DFT results

Crystal  Space group  Case  Method  Result
Rb2SnO2  P-1, triclinic  -  r2SCAN+rVV10  ρ_calc 4.47 g/cm3; formation energy ΔE_cp relative to the most competing phases -12 meV/atom; cohesive energy per atom 3.71 eV/atom
wurtzite-stannite Cu2CdSiSe4  -  -  an optimally tuned hybrid with spin-orbit coupling  calculated band gap 1.76 eV
TiTaRe2  Fm-3m  (331) surface  r²SCAN  surface energy σ 3.50 J m⁻²
CuNb4Te2Se6  P63mc, hexagonal  -  r²SCAN  volume per atom 23.9 Å³ per atom
Ba2GeO4  Pna21, orthorhombic  -  r2SCAN+rVV10  E_form -2.78 eV/atom
La2Rh3Si5  Ibam  -  r2SCAN+rVV10  bulk modulus B 149 GPa
MnRuAs2  Pmn21, orthorhombic  (011) surface plane  r²SCAN  r2SCAN E_ads(H2O, molecular) -0.58 eV
Sr4MoO6  R-3c, rhombohedral  compare: mixture  GGA-PBEsol  volume V from the PBE functional revised for solids (PBEsol) 14.73 Å³ per atom; PBEsol formation energy -2.608 eV/atom; maximum local magnetic moment (PBEsol) 0.85 μ_B
MgBe2Te3  Cmc21  -  r2SCANh  calculated band gap 3.34 eV
Ra5Nb4O15  P-3m1  -  r²SCAN  ε_elec from r2SCAN 4.61
Ti4C3N  R-3m, rhombohedral  (01-18) surface plane  r²SCAN  DFT-r2SCAN adsorption energy of atomic oxygen 0.016 eV
NbFe3Ni12  Im-3m, cubic  -  r²SCAN  modulus of rigidity 99 GPa; modulus of elasticity 259 GPa